At the HSE06-D3(BJ)//r2SCAN+rVV10 level, the reaction O-H* + O-SiH2(NEt2)* → (O)2SiH2* + HNEt2 (later ligand exchange; following O-H* + SiH2(NEt2)2 → O-SiH2(NEt2)* + HNEt2; the grafted Si is bonded to one O of the surface) on α-cristobalite SiO2(101) with a single-silanol surface concentration of 4.9 × 10¹⁴ cm⁻² (1.63 nm² cell) shows a calculated gap of the thin slab with its surface states (before the step) of 6.03 eV, a highest occupied level of the slab (before the step, relative to vacuum) of -6.90 eV, a lowest unoccupied level of the slab (before the step, relative to vacuum) of -0.88 eV, a calculated gap of the thin slab with its surface states (after the step, with any gaseous product gone) of 7.49 eV, a highest occupied level of the slab (after the step, with any gaseous product gone, relative to vacuum) of -8.78 eV and a lowest unoccupied level of the slab (after the step, with any gaseous product gone, relative to vacuum) of -1.29 eV.